HISS run on single oxygen vacancy with an added NH unit near the amorphous SiO2/amorphous InGaZnO4 heterointerface, 2.2 Å deep in a-InGaZnO4, measured from interface 1 (remark: one site in one model; the passivant doesn't stay bonded at the defect; a nearby site is lower; a lower state of another sort isn't counted; includes a wider rearrangement of the stack; an unsure charge correction; the same calculation in HSE06 missed its lab check) finished: (+6/+5) charge transition level above the VBM of amorphous InGaZnO4 = 1.74 eV
r2SCAN meta-GGA run on near-interface N_O in an a-Al2O3/a-InGaZnO4 stack, at a depth of 0.6 Å in amorphous InGaZnO4 from interface 2, with 1 Al, 1 Ga and 1 In nearest neighbors (remark: one site in one model; the glass itself may hold the carrier; not converged with the cell's size; the same calculation in HSE06 missed its lab check) finished: (+1/0) charge transition level above the VBM of amorphous InGaZnO4 = 1.03 eV
HSE06 hybrid DFT run on near-interface Zn_Hf in an a-HfO2/a-InGaZnO4 stack, d = 0.5 Å from interface 2 into a-HfO2, local coordination 8 × O (remark: one site in one model; a metastable level; involves a charge at which the stack's own anions bond to each other; not converged with the cell's size; this method missed its lab check) finished: (0/-1) charge transition level above the VBM of amorphous InGaZnO4 = 1.90 eV, Ec − E(0/-1), amorphous InGaZnO4 = 0.73 eV, (0/-1) charge transition level above the VBM of amorphous HfO2 = 1.38 eV, Ec − E(0/-1), amorphous HfO2 = 4.17 eV